Calculated properties

At the ωB97X-D3(BJ) level, the gas-phase protolysis Rh(C2H4)2(acac) + HCl → Rh(C2H4)2Cl + Hacac (Hacac: acetylacetone (enol), acac: acetylacetonate) shows a length of the first reactant's rhodium–oxygen bond undergoing reaction of 2.05 Å, a Mayer bond order in reactant 1 of the Rh–O bond involved in the reaction of 0.72, a Hirshfeld charge q_Rh in reactant 1 of 0.36 e, a H–Cl interatomic distance for the bond undergoing reaction in the second reactant of 1.28 Å and a Mayer bond index for the H-Cl bond that reacts in the second reactant of 0.99.